Compound  Space group  Case  Method  Surface energy [J/m2]
Ni7PdGa16S32  C2/m  (001) surface  r2SCAN+rVV10  0.13
La3Ni4O12  R-3c  (01-12) surface plane  r²SCAN  1.54
Li2SrGeTe4  I-42m  (100) surface plane  r2SCAN+rVV10  0.41
LiCu3AlSbO6  P-6c2  (11-20) surface plane  r²SCAN  1.09